monoclinic HfO2 (P21/c), Ir on Hf's site, net spin 0 μB at charge +1 and 1 μB at charge 0
functional: DD-r2SCAN + one-dimensional multiphonon theory with HSE06 coupling
remark: the spin is unsure; a lower electronic state was found; the host also self-traps holes; such values missed their lab check badly, and real capture can be far faster
direct multiphonon capture cross-section at 300 K (hole capture at charge 0): 1e-16 cm²

wurtzite GaN (P63mc), interstitial Co, net spin 3 μB at charge +2 and 2 μB at charge +1
functional: r2SCAN + one-dimensional multiphonon theory with HSE06 coupling
remark: other routes probably dominate; depends on where the coupling is taken; such values missed their lab check badly, and real capture can be far faster
direct multiphonon capture cross-section at 300 K (hole capture at charge +1): 7.2e-21 cm²

β-Si3N4 (P63/m), vacancy of N, on the N site with 3 Si neighbours at a mean 1.74 Å, net spin 1 μB at charge 0 and 0 μB at charge -1, in a metastable form at charge 0
functional: DD-r2SCAN + one-dimensional multiphonon theory with HSE06 coupling
remark: other routes probably dominate; such values missed their lab check badly, and real capture can be far faster
direct multiphonon capture cross-section at 300 K (hole capture at charge -1): 4e-24 cm²